Simulation summary

double perovskite Cs$_{2}$NaEuF$_{6}$ | r2SCAN meta-GGA | Cs 5p orbital occupancy per atom 5.9 | Cs 5p-band center vs. VBM (occupied states) -6.12 eV | Eu 5d orbital occupancy per atom 1.1 | Eu 5d-band center vs. VBM (occupied states) -3.31 eV | Eu 4f orbital occupancy per atom 6.1 | Eu 4f-band center vs. VBM (occupied states) -0.62 eV
Y2RuPt3Ga4 (space group P-4m2) | r2SCAN meta-GGA | Y 4d orbital occupancy per atom 1.8 | occupied Y 4d band center relative to the Fermi level -2.74 eV | Ru 4d orbital occupancy per atom 7.5 | occupied Ru 4d band center relative to the Fermi level -1.94 eV | Pt 5d orbital occupancy per atom 9.0 | occupied Pt 5d band center relative to the Fermi level -3.85 eV